{"formula": "CoTc2O8", "sg": "C2/c", "xc": "r2SCAN", "net magnetization [Bohr magnetons per atom]": 0.00}
{"formula": "cubic K2LiAlF6", "sg": "Fm-3m", "xc": "the Bethe-Salpeter equation (on r2SCAN's bands)", "E_b^BSE (lowest singlet exciton) [eV]": 1.772, "splitting between the lowest singlet and the lowest bright exciton [meV]": 425, "total oscillator strength of the lowest bright exciton [per nm³]": 16.99, "first bright exciton's oscillator strength in its most strongly absorbed polarisation [per nm³]": 17.0, "exciton singlet–triplet splitting [meV]": 285.8}